First-principles data

At the BLYP level, neutral Al_La (site 1 of 4) in La9AlSn2 in P4/mmm, tetragonal (24-atom cell) shows a DOS near E_F (about ±0.4 eV) of 1.169 states/eV per atom. At the MS-PBEl level, neutral V_Zr (site 1 of 3) in HfZr3Sb2P2 in P3m1, trigonal (32-atom cell) shows a DOS near E_F (about ±0.4 eV) of 0.447 states/eV per atom. According to r2SCAN+SOC, Sn_Pd in TiPd2 in I4/mmm, tetragonal (1 in 18) has a DOS near E_F (about ±0.4 eV) of 0.511 states/eV per atom. At the optB86b-vdW level, FeNiB in Ima2, orthorhombic shows a DOS near E_F (about ±0.4 eV) of 0.831 states/eV per atom, a spin polarization ratio near the Fermi energy of -39.01 % and a largest local spin magnetic moment μ_spin of 1.814 μ_B. At the DFT-HSE06 level, MgAl23N16As8 in P3m1, trigonal shows a DOS near E_F (about ±0.4 eV) of 0.059 states/eV per atom. According to DFT-r2SCAN, Rh_Cu in L12 AuCu3 (8.33% Rh) has a DOS near E_F (about ±0.4 eV) of 0.325 states/eV per atom. At the DFT-PBEsol level, neutral Hf_Zr (next to 6 Bi, 2 Hf and 2 Zr) in HfZr3Bi4 in Pmmn, orthorhombic (32-atom cell) shows a DOS near E_F (about ±0.4 eV) of 0.602 states/eV per atom. According to DFT-PBEsol, Ca3LaAl8 in R3m has a DOS near E_F (about ±0.4 eV) of 0.530 states/eV per atom, a Voigt–Reuss–Hill shear modulus of 42.98 GPa, an isotropic Young's modulus in the Voigt–Reuss–Hill (VRH) scheme of 104.8 GPa, a stiffness matrix element C11 of 117.9 GPa, a stiffness matrix element C12 of 33.34 GPa and a stiffness matrix element C13 of 34.01 GPa. According to DFT-r2SCAN, HfFe4Al in F-43m, cubic has a DOS near E_F (about ±0.4 eV) of 0.736 states/eV per atom, a spin polarization ratio near the Fermi energy of -20.61 % and a largest local spin magnetic moment μ_spin of 2.234 μ_B. At the rVV10 level, a vanadium atom occupying a tantalum lattice site in TiTaW6 in P4/mmm, tetragonal (1 in 4) shows a DOS near E_F (about ±0.4 eV) of 0.605 states/eV per atom. At the HSE12s level, Ge_Fe in cubic strontium ferrate(IV) (12.5% Ge) shows a DOS near E_F (about ±0.4 eV) of 0.100 states/eV per atom, a spin polarization ratio near the Fermi energy of 77.69 %, a cell spin magnetic moment of 28 μ_B and a largest local spin magnetic moment μ_spin of 4.037 μ_B. According to SG4, neutral Al_i in NbPd5Al in P4/mmm, tetragonal (28-atom cell) has a DOS near E_F (about ±0.4 eV) of 0.628 states/eV per atom. At the HISS level, neutral V_C (next to 3 Ta and 3 W) in Ti2WTa2C5 in R3m, rhombohedral (40-atom cell) shows a DOS near E_F (about ±0.4 eV) of 0.253 states/eV per atom. At the DFT-r2SCAN level, Y_La (12-fold site) in La2Zn2Al3 in Cmcm, orthorhombic (25% Y) shows a DOS near E_F (about ±0.4 eV) of 0.489 states/eV per atom. At the DFT-HSE06 level, Ag_Pd in LaPd2F8 in C2/m, monoclinic (1 in 6) (remark: doubtful: a missing or small moment may come from starting with too little spin, or none) shows a DOS near E_F (about ±0.4 eV) of 0.163 states/eV per atom. According to DFT-r2SCAN, Au substituting for Ti in Ti2Ag in I4/mmm (1 in 18) has a DOS near E_F (about ±0.4 eV) of 0.765 states/eV per atom. At the DFT (LDA) level, CaMg2Zn9 in C2/m, monoclinic shows a DOS near E_F (about ±0.4 eV) of 0.278 states/eV per atom. According to DFT-PBEsol, Bi_Ge in D03 Fe3Ge (1 in 8) (remark: doubtful: the average over energy may be far from the value at the Fermi level itself, and can even change the other way) has a DOS near E_F (about ±0.4 eV) of 0.864 states/eV per atom and a spin polarization ratio near the Fermi energy of -1.83 %. According to DFT-r2SCAN, a neutral V-on-Ta antisite (site 2 of 2) in TiTa2VC3 in R3m (28-atom cell) has a DOS near E_F (about ±0.4 eV) of 0.537 states/eV per atom. According to DFT-PBEsol, Hf3Co2Ga4 in P3, trigonal has a DOS near E_F (about ±0.4 eV) of 0.508 states/eV per atom. According to DFT-HSE06, Be_Au in A15 Ta3Au in Pm-3n, cubic (1 in 8) has a DOS near E_F (about ±0.4 eV) of 0.759 states/eV per atom. At the DFT-r2SCAN level, neutral Co_Sn in Zr6CoSn2 in P-62m, hexagonal (27-atom cell) shows a DOS near E_F (about ±0.4 eV) of 1.007 states/eV per atom. At the r2SCAN+rVV10 level, a neutral Fe vacancy (4-fold site) in Fe6SiGe2 in P31m (27-atom cell) shows a DOS near E_F (about ±0.4 eV) of 0.512 states/eV per atom, a spin polarization ratio near the Fermi energy of -55.56 %, a cell spin magnetic moment of 37.77 μ_B and a largest local spin magnetic moment μ_spin of 2.681 μ_B. According to DFT-PBEsol, Pt substituting for Pd (site 2 of 5) in HfPd12In3 in P4/mmm (1 in 24) has a DOS near E_F (about ±0.4 eV) of 0.649 states/eV per atom.